ordered Ge₀.₅Si₀.₅SSe (space group P1), P1 ordering, 58% unlike pairs by DFT-LDA => volume 23.1 Å³/atom